ferroelectric orthorhombic (Pca2_1) HfO2 with 1.56% uncompensated oxygen vacancies (per O site), (111) film at -2% biaxial strain, Hf32O63 cell, single domain, axis 1 the long one and 3 along the polarization as counted from fluorite by r2SCAN+rVV10 (remark: not checked against measurements) → elastic constant C11 457 GPa, elastic constant C22 428 GPa, elastic constant C33 393 GPa, elastic constant C23 142 GPa, elastic constant C13 143 GPa, elastic constant C12 191 GPa
polar Pca2₁ Hf0.5Zr0.5O2 containing Ba on 3.12% of cation sites together with compensating O-site vacancies on 1.56% of O sites, (001) film at -3% biaxial strain, one quasi-random Zr16Hf15BaO63 cell, single domain, axis 1 the long one and 3 along the polarization as counted from fluorite by r²SCAN (remark: not checked against measurements) → elastic constant C11 450 GPa, elastic constant C22 367 GPa, elastic constant C33 404 GPa, elastic constant C23 148 GPa, elastic constant C13 139 GPa, elastic constant C12 200 GPa
polar Pca2₁ ZrO2 containing Ba on 6.25% of cation sites together with compensating O-site vacancies on 3.12% of O sites, (111) film at -2% biaxial strain, one quasi-random Zr30Ba2O62 cell, single domain, axis 1 the long one and 3 along the polarization as counted from fluorite by LDA (remark: not checked against measurements) → elastic constant C11 386 GPa, elastic constant C22 310 GPa, elastic constant C33 294 GPa, elastic constant C23 95 GPa, elastic constant C13 123 GPa, elastic constant C12 158 GPa
polar Pca2₁ HfO2 containing Eu on 12.5% of cation sites together with compensating O-site vacancies on 3.12% of O sites, stress-free, one quasi-random Hf28Eu4O62 cell, single domain, axis 1 the long one and 3 along the polarization as counted from fluorite by r2SCAN+rVV10 (remark: not checked against measurements) → elastic constant C11 335 GPa, elastic constant C22 378 GPa, elastic constant C33 380 GPa, elastic constant C23 133 GPa, elastic constant C13 115 GPa, elastic constant C12 148 GPa
wurtzite GaN co-doped with Ca (12.5% of cation sites) and Hf (12.5% of cation sites), stress-free, one quasi-random Ga36Ca6Hf6N48 cell, single domain by HSE06 (remark: not checked against measurements) → elastic constant C11 275 GPa, elastic constant C12 128 GPa, elastic constant C13 108 GPa, elastic constant C33 250 GPa, elastic constant C44 77 GPa
wz-AlN with Zr and compensating vacancies on 6.25% and 2.08% of the cation lattice sites, respectively, stress-free, one quasi-random Al44Zr3N48 cell, single domain by LDA (remark: not checked against measurements) → elastic constant C11 358 GPa, elastic constant C12 147 GPa, elastic constant C13 117 GPa, elastic constant C33 305 GPa, elastic constant C44 108 GPa
wz-Al0.67Sc0.33N with a cation-site Gd concentration of 2.08%, stress-free, one quasi-random Al31Sc16GdN48 cell, single domain by PBEsol (remark: not checked against measurements) → elastic constant C11 288 GPa, elastic constant C12 147 GPa, elastic constant C13 132 GPa, elastic constant C33 182 GPa, elastic constant C44 95 GPa
wurtzite AlN co-doped with Mg (25% of cation sites) and Sn (25% of cation sites), stress-free, one quasi-random Al24Mg12Sn12N48 cell, single domain by HSE06 (remark: not checked against measurements) → elastic constant C11 298 GPa, elastic constant C12 116 GPa, elastic constant C13 96 GPa, elastic constant C33 280 GPa, elastic constant C44 87 GPa
polar Pca2₁ HfO2 containing Fe on 12.5% of cation sites together with compensating O-site vacancies on 3.12% of O sites, stress-free, one quasi-random Hf28Fe4O62 cell, single domain, axis 1 the long one and 3 along the polarization as counted from fluorite by r²SCAN (remark: not checked against measurements) → elastic constant C11 303 GPa, elastic constant C22 366 GPa, elastic constant C33 368 GPa, elastic constant C23 121 GPa, elastic constant C13 81 GPa, elastic constant C12 114 GPa
wz-BeO with a cation-site Zn concentration of 8.33%, stress-free, one quasi-random Be44Zn4O48 cell, single domain by r²SCAN (remark: not checked against measurements) → elastic constant C11 418 GPa, elastic constant C12 129 GPa, elastic constant C13 99 GPa, elastic constant C33 448 GPa, elastic constant C44 130 GPa
wz-GaN with a cation-site In concentration of 33.3%, (0001) film at +2% biaxial strain, one quasi-random Ga32In16N48 cell, single domain by r2SCAN+rVV10 (remark: not checked against measurements) → elastic constant C11 276 GPa, elastic constant C12 103 GPa, elastic constant C13 93 GPa, elastic constant C33 290 GPa, elastic constant C44 80 GPa
polar Pca2₁ Hf0.25Zr0.75O2 containing Ca on 3.12% of cation sites together with compensating O-site vacancies on 1.56% of O sites, stress-free, one quasi-random Zr24Hf7CaO63 cell, single domain, axis 1 the long one and 3 along the polarization as counted from fluorite by r²SCAN (remark: not checked against measurements) → elastic constant C11 349 GPa, elastic constant C22 379 GPa, elastic constant C33 379 GPa, elastic constant C23 126 GPa, elastic constant C13 106 GPa, elastic constant C12 136 GPa
polar Pca2₁ ZrO2 containing Fe on 6.25% of cation sites together with compensating O-site vacancies on 1.56% of O sites, stress-free, one quasi-random Zr30Fe2O63 cell, single domain, axis 1 the long one and 3 along the polarization as counted from fluorite by HSE06 (remark: not checked against measurements) → elastic constant C11 319 GPa, elastic constant C22 389 GPa, elastic constant C33 394 GPa, elastic constant C23 131 GPa, elastic constant C13 93 GPa, elastic constant C12 124 GPa
polar o-phase HfO2 with Ce on 12.5% of cation sites, the dopants occupying neighbouring cation planes one after another, perpendicular to the Pca2_1 c axis, stress-free, Hf28Ce4O64 cell, single domain, axis 1 the long one and 3 along the polarization as counted from fluorite by r2SCAN+rVV10 (remark: not checked against measurements) → elastic constant C11 375 GPa, elastic constant C22 402 GPa, elastic constant C33 388 GPa, elastic constant C23 138 GPa, elastic constant C13 119 GPa, elastic constant C12 155 GPa
polar Pca2₁ phase of Hf0.5Zr0.5O2 with 6.25 cat.% Ge, (111) film at -2% biaxial strain, one quasi-random Hf15Zr15Ge2O64 cell, single domain, axis 1 the long one and 3 along the polarization as counted from fluorite by r²SCAN (remark: not checked against measurements) → elastic constant C11 335 GPa, elastic constant C22 396 GPa, elastic constant C33 398 GPa, elastic constant C23 138 GPa, elastic constant C13 105 GPa, elastic constant C12 136 GPa
wz-Al0.67Sc0.33N with a cation-site Y concentration of 16.7%, stress-free, one quasi-random Al24Sc16Y8N48 cell, single domain by r2SCAN+rVV10 (remark: not checked against measurements) → elastic constant C11 255 GPa, elastic constant C12 150 GPa, elastic constant C13 130 GPa, elastic constant C33 168 GPa, elastic constant C44 96 GPa
wurtzite AlN co-doped with Zn (8.33% of cation sites) and Zr (8.33% of cation sites), (0001) film at +3% biaxial strain, one quasi-random Al40Zn4Zr4N48 cell, single domain by PBEsol (remark: not checked against measurements) → elastic constant C11 296 GPa, elastic constant C12 107 GPa, elastic constant C13 112 GPa, elastic constant C33 213 GPa, elastic constant C44 108 GPa
wz-Ga0.75Sc0.25N with a cation-site Lu concentration of 4.17%, stress-free, one quasi-random Ga34Sc12Lu2N48 cell, single domain by r2SCAN+rVV10 (remark: not checked against measurements) → elastic constant C11 290 GPa, elastic constant C12 142 GPa, elastic constant C13 122 GPa, elastic constant C33 249 GPa, elastic constant C44 78 GPa
polar orthorhombic (Pca21) HfO2, (001) film at 0% biaxial strain, single domain, axis 1 the long one and 3 along the polarization as counted from fluorite by PBEsol (remark: not checked against measurements) → elastic constant C11 395 GPa, elastic constant C22 400 GPa, elastic constant C33 390 GPa, elastic constant C23 132 GPa, elastic constant C13 120 GPa, elastic constant C12 155 GPa
polar orthorhombic (Pca21) ZrO2 with Ga on 6.25% of the cation sites and compensating vacancies on 1.56% of the O sites, (001) film at +3% biaxial strain, one quasi-random Zr30Ga2O63 cell, single domain, axis 1 the long one and 3 along the polarization as counted from fluorite by PBEsol (remark: not checked against measurements; the polar phase is strongly distorted) → elastic constant C11 164 GPa, elastic constant C22 309 GPa, elastic constant C33 319 GPa, elastic constant C23 104 GPa, elastic constant C13 61 GPa, elastic constant C12 33 GPa
wz-Al0.67Sc0.33N with a cation-site B concentration of 8.33%, (0001) film at -2% biaxial strain, one quasi-random Al28Sc16B4N48 cell, single domain by r2SCAN+rVV10 (remark: not checked against measurements) → elastic constant C11 315 GPa, elastic constant C12 167 GPa, elastic constant C13 128 GPa, elastic constant C33 231 GPa, elastic constant C44 82 GPa
polar Pca2₁ HfO2 containing Ca on 3.12% of cation sites together with compensating O-site vacancies on 1.56% of O sites, (111) film at -1% biaxial strain, one quasi-random Hf31CaO63 cell, single domain, axis 1 the long one and 3 along the polarization as counted from fluorite by PBEsol (remark: not checked against measurements) → elastic constant C11 399 GPa, elastic constant C22 389 GPa, elastic constant C33 383 GPa, elastic constant C23 133 GPa, elastic constant C13 129 GPa, elastic constant C12 162 GPa
wurtzite AlN co-doped with Be (12.5% of cation sites) and Zr (12.5% of cation sites), stress-free, one quasi-random Al36Be6Zr6N48 cell, single domain by r²SCAN (remark: not checked against measurements; linear only in small strains) → elastic constant C11 341 GPa, elastic constant C12 142 GPa, elastic constant C13 118 GPa, elastic constant C33 272 GPa, elastic constant C44 109 GPa
wurtzite ZnO co-doped with Na (8.33% of cation sites) and Al (8.33% of cation sites), stress-free, one quasi-random Zn40Na4Al4O48 cell, single domain by PBEsol (remark: not checked against measurements) → elastic constant C11 184 GPa, elastic constant C12 109 GPa, elastic constant C13 97 GPa, elastic constant C33 182 GPa, elastic constant C44 35 GPa